Simulation summary

Within HISS, substitutional Mg on an In site near the amorphous HfO2/amorphous In3GaZn2O8 interface (1.1 Å into the amorphous In3GaZn2O8 from interface 2, at a site bonded to 6 O) (remark: one site in one model; a metastable level in HSE06; the glass itself may hold the carrier; involves a charge at which the stack's own anions bond to each other; not converged with the cell's size; the same calculation in HSE06 missed its lab check) is found to have a +1/0 CTL referenced to the VBM of amorphous In3GaZn2O8 of 2.25 eV. substitutional Zn on an Al site near the amorphous Al2O3/amorphous In3GaZn2O8 interface (2.3 Å into the amorphous Al2O3 from interface 2, at a site bonded to 4 O) was studied in HSE06 (remark: one site in one model; the glass itself may hold the carrier; this method missed its lab check), where its 0/-1 CTL referenced to the VBM of amorphous In3GaZn2O8 equals 0.63 eV, its separation between the amorphous In3GaZn2O8 conduction-band edge and the 0/-1 trap level, EC − Et equals 1.63 eV, its 0/-1 CTL referenced to the VBM of amorphous Al2O3 equals 1.03 eV and its separation between the amorphous Al2O3 conduction-band edge and the 0/-1 trap level, EC − Et equals 4.40 eV.